Calculated properties

rhombohedral LaAlO3 [R-3c], Sr on La's site next to a vacancy of Al by r2SCAN meta-GGA -> pair binding energy (Sr$_\text{La}^{1-}$ + V$_\text{Al}^{3-}$ -> (Sr$_\text{La}$–V$_\text{Al}$)$^{4-}$, positive = bound) -0.40 eV
(10-1) As1 N1 Sr2 Zn1 surface [P2$_1$/m], As termination above Sr by r2SCAN meta-GGA -> vertical relaxation of surface arsenic (negative towards the centre of the slab) -0.30 Å
rhombohedral Ba$_2$BiSbO$_6$, N substituting for O (N$_\text{O}$) by HSE06 hybrid DFT -> triple donor level (2+/3+) above E$_v$ 0.03 eV, triple donor level (2+/3+) below E$_c$ 2.84 eV, acceptor level (1-/0) above E$_v$ 0.58 eV, acceptor level (1-/0) below E$_c$ 2.29 eV
orthorhombic ZnSiN2 [Pna21], Si vacancy by HSE06 hybrid DFT (remark: further charges may be stable) -> ZPL of the conduction-band-to-defect transition (initial charge state +1) 2.84 eV, reorganisation energy λ for electron capture by a centre of charge +1 1.12 eV, luminescence band maximum for radiative capture of an electron by the defect with charge +1 1.72 eV, emission linewidth at 300 K for electron capture by the +1 charge state 0.69 eV
strontium bismuth oxide SrBi$_2$O$_6$ [P-31m], O vacancy (V$_\text{O}$) by r²SCAN with HSE06 band edges -> double donor level (1+/2+) above E$_v$ 1.65 eV, double donor level (1+/2+) below E$_c$ 1.12 eV, donor level (0/1+) above E$_v$ 2.08 eV, donor level (0/1+) below E$_c$ 0.69 eV
La3AgGeS7 [P63], (10-10) surface, ending in half a plane of Ag over S by r2SCAN meta-GGA -> direction-averaged surface stress (tensile positive) 1.0 N/m
cubic Sc2O3 [Ia-3], interstitial Si by r²SCAN with HSE06 band edges -> zero-phonon line for hole capture in charge state 0 3.97 eV, relaxation energy E$_{rel}$ (hole capture, initial charge 0) 0.90 eV, average phonon energy ⟨ħω⟩ for hole trapping at a defect of charge 0 71 meV, lower bound on the Huang–Rhys factor S for hole capture in charge state 0 12.7, classical barrier for nonradiative hole capture in charge state 0 2.62 eV, emission peak energy for radiative hole capture in charge state 0 3.07 eV
ZnS, W migration by the interstitial mechanism, zinc-blende, charge 0 by RPA+ on HSE06's orbitals (remark: The program warned of excitonic_instability at the lowest form or on the highest hop, so an electronic state may not be the lowest; At the highest saddle the closed shell isn't the lowest electronic state; If the spin changes on the way, to 4 unpaired electrons, the barrier in r2SCAN could be as low as 0.61 eV; If the spin changes on the way, to 4 unpaired electrons, the barrier in HSE06 could be as low as 0.64 eV; If the spin changes on the way, to 2 unpaired electrons, the barrier in r2SCAN in the smaller cell could be as low as 0.98 eV; this method missed its lab check) -> migration energy barrier for 3D percolation 1.54 eV